Q: What does HSE06@PBE give for a free-standing 2D crystal of ordered MoSe1.5Te0.5?
A: The calculated smallest direct gap is 1.800 eV.

Q: What does HSE06@PBE give for CsInS2 (space group #140)?
A: The calculated smallest direct gap is 3.125 eV.